| formula | space group | case | theory | remark | result |
|---|---|---|---|---|---|
| Mg2CdZnS4 | I-42m | Bi incorporated on the Cd sublattice, 1 out of 4 | N12 | doubtful: it includes the strain energy of another functional's geometry | substitution energy 2.6 eV |
| TiWMo4Cr2C8 | Fmm2 | - | MACE-MPA-0 (machine-learned potential) | - | ΔH_f -0.1 eV/atom |
| Ir2HgO6 | P-31m | neutral vacant O site, 27-site supercell | TASK | - | N(E) within ~0.4 eV of E_F 0.469 states/eV per atom; spin polarization around the Fermi energy -14.21 %; total magnetization of the cell 7.474 Bohr magnetons; max. atomic spin moment m_s 1.037 Bohr magnetons |
| AsNbO4 | Pc | Cl substituting for O (site 3 of 4), 1 in 16 | PBEsol+SOC | - | total magnetization of the cell 0.998 Bohr magnetons; max. atomic spin moment m_s 0.603 Bohr magnetons; largest absolute orbital contribution to an atom's magnetic moment 0.040 Bohr magnetons |
| BaNiO3 | P63mc | Cr substituting for Ni, 1 in 6 | PBEsol | - | a-axis lattice constant 5.602 angstrom; lattice parameter c 4.757 angstrom; mean dopant-site bond length (CN = 6) 1.888 angstrom; ΔV_atom/V_atom -0.210 % |
| AlB2-type ZrB2 | P6/mmm | Ag substituting for Zr, 1 in 8 | SOGGA | - | N(E) within ~0.4 eV of E_F 0.162 states/eV per atom |
| Ca3Ni4In4(001) slab | I-43m | thickness t = 3.8 Å | HSE06 | doubtful: it includes the strain energy of another functional's geometry | E_surf 1.1 J/m^2 |
| Tl2GeF6 | Fm-3m | - | HSE06 | doubtful | m_h* (harmonic average over directions) 1.950 m_e |
| SrAuP | I41md | - | PBEsol | - | bulk elastic modulus 75 GPa |
| ScCo2NiC | P4/mmm | neutral Co on the Ni site, 30-atom host supercell, chemical potentials taken from the elemental phases | SevenNet-l3i5 (machine-learned potential) | - | formation energy -0.1 eV |
| HfNb2Mo | P4/mmm | - | PET-MAD-S 1.6 (machine-learned potential) | - | ΔH_f -0.1 eV/atom |
| CsNiBr3 | P63/mmc | neutral vacant Ni site, 30-site supercell | GAM | - | calculated largest eigenvalue gap in the neighborhood of the Fermi level 0.452 eV; calculated occupied-unoccupied gap 0.000 eV |
| SrCaRuH6 | F-43m | - | PBEsol | - | calculated E_g 2.3 eV |
| LaZn2GaAl(010) slab | Imm2 | thickness t = 10.5 Å | PBEsol | - | E_surf 1.4 J/m^2 |
| Pd8AgZn2 | Immm | - | PET-OMat-S (machine-learned potential) | without LO-TO splitting | highest-frequency Γ mode without LO–TO splitting 219 cm-1 |
| HfCrFeAl | F-43m | Ni incorporated on the Fe sublattice, 1 out of 8 | PBEsol | doubtful: the moment doesn't fit the electron count, so bands are partly filled on this k-mesh | calculated occupied-unoccupied gap 0.000 eV |